{"compound": "SiC", "space_group": "F-43m", "system": "interstitial C at the C core of the Lomer edge dislocation, Burgers vector 1/2⟨110⟩, line along ⟨110⟩, glide plane (001), core structure: 5/7 ring, one defect per 12.3 Å of line", "method": "HSE06 on r2SCAN geometries", "remark": "not checked against measurements; the crystal between the cell's cores is strongly sheared", "equilibrium charge state q at the dislocation core for E_F = E_VBM + E_g/2 [e]": 1, "stable q (bulk site, E_F − E_V = E_g/2) [e]": 1, "+2/+1 charge-state transition energy at the dislocation core, referenced to the bulk valence band edge [eV]": 1.05, "+1/0 charge-state transition energy at the dislocation core, referenced to the bulk valence band edge [eV]": 1.26, "0/-1 charge-state transition energy at the dislocation core, referenced to the bulk valence band edge [eV]": 2.08, "+2/+1 charge-state transition energy in the bulk crystal, away from the dislocation, referenced to the bulk valence band edge [eV]": 1.03}